We ran r²SCAN on an interstitial Ni atom in OSG (SiCOH) with two methyl groups per three Si atoms (0 charge state, average over supercells) (remark: not checked against measurements; the glass is a bond-switching model; a saddle is unconfirmed) and found that its energy barrier to migrate 10 Å from the most stable site is 1.44 eV.

We ran PBEsol on r²SCAN geometries on an extra In atom in methyl-doped organosilicate glass (SiCOH) at one CH3 to three Si (+1 charge state, average over supercells) (remark: not checked against measurements; the glass is a bond-switching model) and found that its energy barrier to migrate 10 Å from the most stable site is 0.50 eV.

When an extra Ag atom in amorphous Na2Si2O5 (charge 0, mean over cells) is calculated with r²SCAN+rVV10 on r²SCAN geometries (remark: not checked against measurements; a learned potential made the glass), the energy barrier to migrate 10 Å from the most stable site is 0.98 eV.

We ran PBEsol on r²SCAN geometries on Ru interstitial in hydrogenated amorphous silicon (a-Si:H, 10 at.% H) (+1 charge state, average over supercells) (remark: not checked against measurements; a learned potential made the glass; a saddle is unconfirmed; a lower path may be missing; charge or spin leaves the guest in some cells) and found that its energy barrier to migrate 10 Å from the most stable site is 2.11 eV.

We ran r²SCAN+rVV10 on r²SCAN geometries on an additional aluminum atom in the amorphous ZnSnO$_{3}$ matrix (+3 charge state, average over supercells) (remark: not checked against measurements; a learned potential made the glass) and found that its energy barrier to migrate 10 Å from the most stable site is 2.60 eV.

When an added copper atom in amorphous SiO$_{2}$ with OH/Si = 1/6 (0 charge state, average over supercells) is calculated with PBEsol on r²SCAN geometries (remark: not checked against measurements; the glass is a bond-switching model; a lower path may be missing), the energy barrier to migrate 10 Å from the most stable site is 1.45 eV.

When Au interstitial in hydrogenated amorphous silicon (a-Si:H, 10 at.% H) (0 charge state, average over supercells) is calculated with r²SCAN+rVV10 on r²SCAN geometries (remark: not checked against measurements; a learned potential made the glass; charge or spin leaves the guest in some cells; a saddle is unconfirmed; a lower path may be missing), the energy barrier to migrate 10 Å from the most stable site is 1.77 eV.

We ran r²SCAN+rVV10 on r²SCAN geometries on an interstitial Li impurity in hydrogenated silicon nitride dielectric (amorphous SiN:H, [H] = 20 at.%) (+1 charge state, average over supercells) (remark: not checked against measurements; the glass is a bond-switching model) and found that its energy barrier to migrate 10 Å from the most stable site is 1.14 eV.

We ran DD-PBE0 on r²SCAN geometries on an extra K atom in borophosphosilicate glass with three B and two P to 14 Si (charge +1, mean over cells) (remark: not checked against measurements; the glass is a bond-switching model) and found that its energy barrier to migrate 10 Å from the most stable site is 2.04 eV.

When a single K atom inserted into an amorphous SiCN:H network with 21 at.% H (0 charge state, average over supercells) is calculated with r²SCAN (remark: not checked against measurements; the glass is a bond-switching model; charge or spin leaves the guest in some cells; the guest binds to a flaw of the glass in some cells; a lower path may be missing), the energy barrier to migrate 10 Å from the most stable site is 2.79 eV.

We ran r²SCAN+rVV10 on r²SCAN geometries on an extra Al atom in amorphous AlN (charge +3, mean over cells) (remark: not checked against measurements; a learned potential made the glass; a lower path may be missing) and found that its energy barrier to migrate 10 Å from the most stable site is 3.63 eV.

When a single Ru atom inserted into an amorphous SiCN:H network with 21 at.% H (0 charge state, average over supercells) is calculated with DD-PBE0 on r²SCAN geometries (remark: not checked against measurements; the glass is a bond-switching model; an electronic state is unsure; the guest binds to a flaw of the glass in some cells; a lower path may be missing), the energy barrier to migrate 10 Å from the most stable site is 5.66 eV.

We ran DD-PBE0 on r²SCAN geometries on an interstitial Al impurity in hydrogenated silicon nitride dielectric (amorphous SiN:H, [H] = 20 at.%) (+1 charge state, average over supercells) (remark: not checked against measurements; the glass is a bond-switching model; may be too low, as a lower state was found; a lower path may be missing; the guest binds to a flaw of the glass in some cells) and found that its energy barrier to migrate 10 Å from the most stable site is 3.64 eV.

We ran DD-PBE0 on r²SCAN geometries on one extra Cu atom in organosilicate glass (SiCOH) with a 1:1 methyl:Si ratio (0 charge state, average over supercells) (remark: not checked against measurements; the glass is a bond-switching model; charge or spin leaves the guest in some cells; a lower path may be missing) and found that its energy barrier to migrate 10 Å from the most stable site is 1.45 eV.

When an additional potassium atom in the amorphous Zn$_{2}$SiO$_{4}$ matrix (+1 charge state, average over supercells) is calculated with HSE06 on r²SCAN geometries (remark: not checked against measurements; a learned potential made the glass; a lower path may be missing), the energy barrier to migrate 10 Å from the most stable site is 2.62 eV.

We ran HSE06 on r²SCAN geometries on an additional aluminum atom in the amorphous MgAl$_{2}$O$_{4}$ matrix (0 charge state, average over supercells) (remark: not checked against measurements; a learned potential made the glass; charge or spin leaves the guest in some cells; an electronic state is unsure) and found that its energy barrier to migrate 10 Å from the most stable site is 2.30 eV.

When an additional iridium atom in the amorphous Si$_{3}$N$_{4}$ matrix (+1 charge state, average over supercells) is calculated with r²SCAN (remark: not checked against measurements; a learned potential made the glass; the guest binds to a flaw of the glass in some cells; a lower path may be missing), the energy barrier to migrate 10 Å from the most stable site is 3.97 eV.

When an additional copper atom in the amorphous CaMgSi$_{2}$O$_{6}$ matrix (0 charge state, average over supercells) is calculated with DD-PBE0 on r²SCAN geometries (remark: not checked against measurements; a learned potential made the glass), the energy barrier to migrate 10 Å from the most stable site is 1.45 eV.

When an extra Cu atom in amorphous SiOₓ with x = 1.75 (+1 charge state, average over supercells) is calculated with r²SCAN (remark: not checked against measurements; the glass is a bond-switching model), the energy barrier to migrate 10 Å from the most stable site is 0.81 eV.

We ran r²SCAN+rVV10 on r²SCAN geometries on a single Cu atom inserted into an amorphous SiCN:H network with 39 at.% H (+1 charge state, average over supercells) (remark: not checked against measurements; the glass is a bond-switching model) and found that its energy barrier to migrate 10 Å from the most stable site is 1.41 eV.

We ran r²SCAN+rVV10 on r²SCAN geometries on an extra Sc atom in amorphous Al2O3 (charge +3, mean over cells) (remark: not checked against measurements; a learned potential made the glass; a lower path may be missing) and found that its energy barrier to migrate 10 Å from the most stable site is 3.99 eV.

We ran r²SCAN+rVV10 on r²SCAN geometries on an extra Cs atom in amorphous SiO2 (charge +1, mean over cells) (remark: the same calculation in r2SCAN missed its lab check; a learned potential made the glass) and found that its energy barrier to migrate 10 Å from the most stable site is 1.83 eV.

We ran r²SCAN+rVV10 on r²SCAN geometries on an extra Mo atom in amorphous SiO2 (charge 0, mean over cells) (remark: not checked against measurements; a learned potential made the glass; an electronic state is unsure; charge or spin leaves the guest in some cells) and found that its energy barrier to migrate 10 Å from the most stable site is 2.18 eV.

We ran HSE06 on r²SCAN geometries on an additional ruthenium atom in the amorphous Nb$_{2}$O$_{5}$ matrix (0 charge state, average over supercells) (remark: not checked against measurements; a learned potential made the glass) and found that its energy barrier to migrate 10 Å from the most stable site is 2.27 eV.

When an additional copper atom in the amorphous As$_{2}$Se$_{3}$ matrix (+1 charge state, average over supercells) is calculated with PBEsol on r²SCAN geometries (remark: the same calculation in r2SCAN missed its lab check; a learned potential made the glass; the guest binds to a flaw of the glass in some cells), the energy barrier to migrate 10 Å from the most stable site is 0.83 eV.

We ran HSE06 on r²SCAN geometries on an extra La atom in amorphous Si2N2O (charge +1, mean over cells) (remark: not checked against measurements; a learned potential made the glass; the guest binds to a flaw of the glass in some cells; a lower path may be missing) and found that its energy barrier to migrate 10 Å from the most stable site is 6.36 eV.

We ran r²SCAN+rVV10 on r²SCAN geometries on interstitial Mg in low-density vitreous SiO$_{2}$ (+2 charge state, average over supercells) (remark: not checked against measurements; the glass is a bond-switching model) and found that its energy barrier to migrate 10 Å from the most stable site is 1.22 eV.

When an interstitial Cs in organosilicate glass (SiCOH) with CH$_{2}$ making up a quarter of the inter-silicon bridges (+1 charge state, average over supercells) is calculated with DD-PBE0 on r²SCAN geometries (remark: not checked against measurements; the glass is a bond-switching model; a lower path may be missing), the energy barrier to migrate 10 Å from the most stable site is 1.49 eV.

When an extra Y atom in amorphous SiO2 (charge +1, mean over cells) is calculated with r²SCAN+rVV10 on r²SCAN geometries (remark: the same calculation in r2SCAN missed its lab check; a learned potential made the glass; a lower path may be missing), the energy barrier to migrate 10 Å from the most stable site is 3.42 eV.

When an additional copper atom in the amorphous LaAlO$_{3}$ matrix (0 charge state, average over supercells) is calculated with r²SCAN+rVV10 on r²SCAN geometries (remark: not checked against measurements; a learned potential made the glass; charge or spin leaves the guest in some cells), the energy barrier to migrate 10 Å from the most stable site is 1.52 eV.

We ran r²SCAN on a single Al atom inserted into an amorphous SiCN:H network with 39 at.% H (+1 charge state, average over supercells) (remark: not checked against measurements; the glass is a bond-switching model; a lower path may be missing) and found that its energy barrier to migrate 10 Å from the most stable site is 3.44 eV.

When an additional sodium atom in the amorphous InGaZnO$_{4}$ matrix (+1 charge state, average over supercells) is calculated with r²SCAN (remark: not checked against measurements; a learned potential made the glass), the energy barrier to migrate 10 Å from the most stable site is 2.02 eV.